First-principles data

Q: What does PBEsol at r²SCAN's lattice give for a magnesium–oxygen defect pair (MgC–OC) in diamond (C) (charge state -1, Cs symmetry)?
A: The interatomic distance d_O–C from the defect O, averaged over 2 adjacent C atoms is 1.426 Å.